According to PET-OMAD-S (machine-learned potential), Ta substituting for Ti (site 2 of 2) in Zr2Ti3VC6 [P4/mmm] (1 in 12) has a substitutional energy of -0.35 eV.
According to r²SCAN+rVV10, the point defect Si_P in monoclinic H₂MnPCO₆ [C2/m, no. 12] (1 in 4) (remark: doubtful: it includes the strain energy of another functional's geometry) has a substitutional energy of -0.39 eV.
According to hybrid DFT (HSE06), the point defect Ca_Zr in rock-salt zirconium carbide (1 in 16) (remark: doubtful: it includes the strain energy of another functional's geometry) has a substitutional energy of 5.27 eV.
According to optB88-vdW, the point defect Se_Te in tetragonal SiTaTe [P4/nmm, no. 129] (1 in 8) has a substitutional energy of -0.65 eV.
At the DFT (PBEsol) level, the point defect P_C in orthorhombic CGe₃Si₃Sn [Pmm2, no. 25] (1 in 4) shows a substitutional energy of -1.84 eV.
According to DFT-LDA, Sn substituting for Mo in ZnMoO4 [P2/c] (1 in 4) (remark: doubtful: it includes the strain energy of another functional's geometry) has a substitutional energy of 6.36 eV.
At the DFT (PBEsol) level, the point defect In_Ga in rhombohedral GaLaPd₂ [R3̄m, no. 166] (1 in 8) shows a substitutional energy of 0.37 eV.
According to hybrid DFT (HSE06), the point defect Nb_Sc (next to 10 Al and 3 Cu) in orthorhombic Al₄CuPdSc₂ [Amm2, no. 38] (1 in 8) has a substitutional energy of 1.33 eV.
At the DFT (r2SCAN) level, the point defect N_C in antiperovskite AlCY₃ (1 in 8) shows a substitutional energy of -2.73 eV.
According to r²SCAN+SOC, Pb substituting for Mg (14-fold site) in Mg3La4Ge [P4/mmm] (1 in 12) has a substitutional energy of -1.48 eV.
At the hybrid DFT (HSE06) level, the point defect In_Nb in C15 Cr₂Nb (1 in 8) shows a substitutional energy of 0.26 eV.
At the DFT (r2SCAN) level, the point defect Pb_Sn (site 3 of 4) in monoclinic AuNiSn₆ [C2/m, no. 12] (1 in 24) shows a substitutional energy of 0.12 eV.
According to r²SCAN+SOC, the point defect Ti_Zr in tetragonal AuGe₂Zr₂ [P4/mbm, no. 127] (1 in 12) (remark: doubtful: it includes the strain energy of another functional's geometry) has a substitutional energy of 0.68 eV.
At the optB88-vdW level, the point defect Hf_Nb in tetragonal Mo₃Nb₂Ti [P4/mmm, no. 123] (1 in 8) (remark: doubtful: it includes the strain energy of another functional's geometry) shows a substitutional energy of 0.31 eV.
At the MACE-MPA-0 (machine-learned potential) level, Zn substituting for Al (site 2 of 3) in In2Al3P3As2 [Imm2] (1 in 15) shows a substitutional energy of 0.73 eV.
At the DFT (PBEsol) level, the point defect Al_Zn in tetragonal Ge₄Ni₃Y₂Zn [P4̄m2, no. 115] (1 in 4) shows a substitutional energy of -0.25 eV.
According to r²SCAN+SOC, the point defect S_Se in tetragonal SeZn₄Zr₃ [I4/mcm, no. 140] (1 in 4) has a substitutional energy of -0.77 eV.
According to hybrid DFT (HSE06), the point defect Au_Fe in L12 Fe₃Pt [Pm3̄m, no. 221] (1 in 24) (remark: doubtful: the cells may differ in a second way, such as a distortion that only some of them made, so their differences needn't come from the stated change) has a substitutional energy of -1.10 eV.
According to rVV10, the point defect Br_O in alpha-tin monoxide [P4/nmm, no. 129] (1 in 16) has a substitutional energy of 3.63 eV.
At the AM05 level, the point defect Ga_B in tetragonal B₂CrIr₅Sc₂ [P4/mbm, no. 127] (1 in 8) (remark: doubtful: it includes the strain energy of another functional's geometry) shows a substitutional energy of 1.52 eV.
At the DFT-LDA level, the point defect Ag_Ir (site 1 of 3) in orthorhombic AlIr₅ [Cmmm, no. 65] (1 in 30) (remark: doubtful: it includes the strain energy of another functional's geometry) shows a substitutional energy of 1.12 eV.
According to hybrid DFT (HSE06), N substituting for O (next to 4 Mg and 2 Ni) in MgNiO2 [Pmmm] (1 in 24) (remark: doubtful: it includes the strain energy of another functional's geometry) has a substitutional energy of 5.54 eV.
At the SevenNet-0 (machine-learned potential) level, the point defect Sb_Te (site 4 of 4) in trigonal Cd₃S₄Te₄Zn₅ [P3m1, no. 156] (1 in 12) shows a substitutional energy of 0.89 eV.
According to DFT (PBEsol), the point defect B_N in tetragonal NTa₂Zr [P4/nmm, no. 129] (1 in 8) has a substitutional energy of 2.59 eV.